Computed values

Compound & Symmetry & Theory & Average electron effective mass [mₑ] \\
\hline
Cs$_2$SnCl$_3$Br & I4mm & PBEsol & 0.24 \\
MgAs$_2$O$_6$ & C2/m & PBEsol+U & 0.42 \\